Compound, Space group, Case, Functional, Remark, Result
δ-titanium mononitride, -, "Ga_Ti defect, 1/16 substitution", LAK, doubtful: it includes the strain energy of another functional's geometry, substitution energy 3.99 eV
Sc3S4, Cmmm, "Lu substituting for Sc (site 2 of 2), 1 in 12", r2SCAN, -, density of states within about 0.4 eV of the Fermi level 0.284 states/eV per atom
Au2AgZn, P4/mmm, "(110) surface, 8.3 Å film", r2SCAN, doubtful, density of states within about 0.2 eV of the Fermi level 0.292 states/eV per atom
Ca2MgZnBi4, I-4m2, -, r2SCAN, doubtful, density of states within about 0.4 eV of the Fermi level 0.127 states/eV per atom